Compound & Symmetry & Case & Theory & Plasma energy ħω_p calculated with r2SCAN, including any SOC shift [eV] \\
\hline
ordered Hf$_{0.5}$Ti$_{0.5}$B & Pmc2$_{1}$ & spin-orbit: if heavy & the bands' velocities (r2SCAN, with PBEsol's spin-orbit correction) & 4.43 \\
IrSn intermetallic & P$\bar{6}$2m & spin-orbit: if heavy & the bands' velocities (r2SCAN, with PBEsol's spin-orbit correction) & 5.36 \\
Lu3As2Se & Immm & spin-orbit: if heavy & the bands' velocities (r2SCAN, with PBEsol's spin-orbit correction) & 4.53 \\
hafnium titanium aluminum boride (HfTi$_{2}$AlB$_{8}$) & P6/mmm & spin-orbit: if heavy & the bands' velocities (r2SCAN, with PBEsol's spin-orbit correction) & 3.82 \\
ScIrSb & F-43m & spin-orbit: if heavy & the bands' velocities (r2SCAN, with PBEsol's spin-orbit correction) & 4.11 \\
Ta3W2Al & P4/mmm & spin-orbit: if heavy & the bands' velocities (r2SCAN, with PBEsol's spin-orbit correction) & 2.96 \\
Hf4B2N3 & P-3m1 & spin-orbit: if heavy & the bands' velocities (r2SCAN, with PBEsol's spin-orbit correction) & 6.26 \\
Li$_{3}$Pt$_{4}$Al intermetallic & Im$\bar{3}$m & spin-orbit: if heavy & the bands' velocities (r2SCAN, with PBEsol's spin-orbit correction) & 6.55 \\
Co3SnGe2 & P6/mmm & spin-orbit: if heavy & the bands' velocities (r2SCAN, with PBEsol's spin-orbit correction) & 5.04 \\
lead scandium telluride (PbSc$_{3}$Te$_{6}$) & C2/m & spin-orbit: if heavy & the bands' velocities (r2SCAN, with PBEsol's spin-orbit correction) & 1.96 \\
indium antimonide-IV & Cmcm & - & the bands' velocities (r2SCAN, with PBEsol's spin-orbit correction) & 6.28 \\
ordered Hf$_{0.5}$Ti$_{0.5}$N & R$\bar{3}$m & - & the bands' velocities (r2SCAN, with PBEsol's spin-orbit correction) & 7.05 \\
HfLi$_{2}$MgN$_{7}$Y$_{2}$Zr$_{2}$ & R3m & spin-orbit: if heavy & the bands' velocities (r2SCAN, with PBEsol's spin-orbit correction) & 2.94 \\
BiIn4Te3 & Pm-3m & spin-orbit: if heavy & the bands' velocities (r2SCAN, with PBEsol's spin-orbit correction) & 5.71 \\
titanium tungsten carbide (TiW$_{2}$C$_{3}$) & P6$_{3}$/mmc & spin-orbit: if heavy & the bands' velocities (r2SCAN, with PBEsol's spin-orbit correction) & 2.43 \\
ZrTa2N & P4/nmm & - & the bands' velocities (r2SCAN, with PBEsol's spin-orbit correction) & 4.22 \\
osmium trioxide (OsO$_{3}$) & Pm$\bar{3}$m & spin-orbit: if heavy & the bands' velocities (r2SCAN, with PBEsol's spin-orbit correction) & 6.05 \\
HfBeSi & P63/mmc & spin-orbit: if heavy & the bands' velocities (r2SCAN, with PBEsol's spin-orbit correction) & 2.02 \\
Ta$_{2}$VRe$_{2}$ intermetallic & I4mm & - & the bands' velocities (r2SCAN, with PBEsol's spin-orbit correction) & 4.70 \\
ScHfZrN3 & P3m1 & spin-orbit: if heavy & the bands' velocities (r2SCAN, with PBEsol's spin-orbit correction) & 6.28 \\
ZrPdPt$_{2}$ intermetallic & Cmcm & spin-orbit: if heavy & the bands' velocities (r2SCAN, with PBEsol's spin-orbit correction) & 2.52 \\
TaGeSi & I4mm & spin-orbit: if heavy & the bands' velocities (r2SCAN, with PBEsol's spin-orbit correction) & 5.75 \\
delta-tungsten carbide & - & - & the bands' velocities (r2SCAN, with PBEsol's spin-orbit correction) & 2.87 \\
SiTe$_{2}$Ti$_{2}$ & R$\bar{3}$m & spin-orbit: if heavy & the bands' velocities (r2SCAN, with PBEsol's spin-orbit correction) & 3.25 \\